Calculated properties

Within a mean-field microkinetic model on optB88-vdW//rev-vdW-DF2 (worse than guessing on published processes), two-step (AB) thermal ALD of Ir on single-crystal Ir(111), A = IrH(PF3)4, B = H2O2 (doses: 10 Pa for 2 s then 100 Pa for 10 s, with 5 s purges) (remark: this model missed its lab check; no growth of Ir; that may be false, as this functional puts deposition too far uphill; not yet steady; the outcome rests on a by-product's vapour pressure, which is very unsure) is found to have a net growth per cycle (GPC) of Ir at 400 °C of 0.00 atoms/nm².